We ran the RPA on a reaction (on r2SCAN's orbitals, with some energies from r2SCAN) on Zr$_{2}$Ir$_{3}$Pt$_{3}$ (space group P6$_{3}$/mmc) (reaction: uptake_N2) (remark: from its rivals) and found that its −ΔE$_{RPA}$ for N$_{2}$ uptake is 0.96 eV per molecule.